compound	space group	method	zz component of the Cu electric-field-gradient tensor in its principal axis system [×10²¹ V/m²]	EFG asymmetry parameter η at the Cu site	magnitude of the Cu quadrupole coupling constant [MHz]	highest ν_NQR(Cu) [MHz]	zz component of the Sc electric-field-gradient tensor in its principal axis system [×10²¹ V/m²]	EFG asymmetry parameter η at the Sc site
monoclinic CuScSe2	C2/m	r2SCAN	0.76	0.32	4.06	2.06	0.32	0.27